Calculations on a (110)-oriented film of Hf$_2$PtCu (~9 Å thick) with PBE yield a mean density of states in a window of roughly ±0.2 eV centred on E$_F$ of 0.949 states/eV per atom. Calculations on a (010) slab of monoclinic PbSiGe$_2$ (space group Cm) (6.3 Å thick film) with LDA yield a mean density of states in a window of roughly ±0.2 eV centred on E$_F$ of 0.334 states/eV per atom.